DFT results

Formula	Space group	System	Theory	Conduction band minimum below the vacuum level [eV]
orthorhombic perovskite BaHfS3	-	(001)-oriented surface, terminated by 2 S over S, from the bulk band edges	r2SCAN meta-GGA	4.73
Gd3BiO7	P-1	(010)-oriented surface, terminated by 3 O over Gd, from the bulk band edges	r2SCAN meta-GGA	4.18
CaCrF5	C2/c	(001)-oriented surface, terminated by a half layer of CaF over F, from the bulk band edges	r2SCAN+U	3.74
RbSO2F	P21/m	(001)-oriented surface, terminated by F over S, from the bulk band edges	HSE06 hybrid DFT	1.37
SrGa2As2	P2/m	(001)-oriented surface, terminated by Ga over As and Sr, from the bulk band edges	r2SCAN meta-GGA	2.93
Ba2MnS3	Pnma	(100)-oriented surface, terminated by Ba over S (out of MnS), Ba, S, Mn (out of MnS) and S, from the bulk band edges	r2SCAN+rVV10	0.61
BaLa2Cr2TiO9	Cmmm	(111) surface, ending in O (out of LaCrO) over half a plane of O, BaTi (out of BaTiO) and 2 O, from the bulk band edges	HSE06 hybrid DFT	1.91
Ag2AlBS4	I-4	(102)-oriented surface, terminated by S over Ag2AlBS, from the bulk band edges	r2SCAN meta-GGA	3.54
Zn2TeSe	P-4m2	(100)-oriented surface, terminated by ZnTe over ZnSe, from the bulk band edges	HSE06 hybrid DFT	3.87
LaAgTeS	R-3m	(10-17)-oriented surface, terminated by S over Te, from the bulk band edges	r2SCAN+rVV10	3.50
CuInTeS	I212121	(011)-oriented surface, terminated by Cu over S, from the bulk band edges	r2SCAN+rVV10	4.80
GaAlSe3	Cc	(010)-oriented surface, terminated by AlSe2 over Ga2Se2, from the bulk band edges	r2SCAN+rVV10	3.75
scheelite-type CaZnF4	-	(001)-oriented surface, terminated by 2 F over CaZn, from the bulk band edges	HSE06 hybrid DFT	2.50
Be2SnGeP4	I-4	(110) surface, ending in P over BeGe, from the bulk band edges	HSE06 hybrid DFT	4.18
Na6CoSe4	P63mc	(11-20) surface, ending in Na (out of NaSe) over Se (out of NaSe) and Na, from the bulk band edges	HSE06 hybrid DFT	1.39
SrCaCu2As2	P-3m1	(10-11) surface, ending in half a plane of Ca over Cu, from the bulk band edges	r2SCAN meta-GGA	2.16
LiTiO(PO4)	Pnma	(100)-oriented surface, terminated by O over O, Ti, O2P and O, from the bulk band edges	r2SCAN meta-GGA	7.01
LiSrP3O9	P-1	(011)-oriented surface, terminated by Li over a half layer of O, SrO and O, from the bulk band edges	r2SCAN meta-GGA	0.26
MgIn2N2	R-3m	(0001) surface, ending in In over N, from the bulk band edges	r2SCAN meta-GGA	4.60
Cs3Zr7BCl20	R-3c	(10-11) surface, ending in Cl over 2 Cl (out of ZrCl3), ZrCl2 (out of ZrCl4), ZrCl2 (out of ZrCl3) and Cl, from the bulk band edges	HSE06 hybrid DFT	3.62
La2OSeF2	R-3m	(0001) surface, ending in F over F and La, from the bulk band edges	r2SCAN meta-GGA	2.03
Cu2ZnO4	Fd-3m	(311)-oriented surface, terminated by 2 O (out of 3 O) over O, from the bulk band edges	HSE06 hybrid DFT	5.05
IrSb2	P21/c	(100) surface, ending in Sb over Ir, from the bulk band edges	HSE06 hybrid DFT	4.02
orthorhombic Ca2Si	-	(100)-oriented surface, terminated by Ca over Ca and 2 Si, from the bulk band edges	HSE06 hybrid DFT	1.73